We ran PBEsol on HSE06 bands+SOC on InGaN2 in R-3m (-2% biaxial strain in the (0001) plane) (remark: doubtful) and found that its hole mobility at 300 K (normal to the strained plane) is 38.73 cm²/(V s).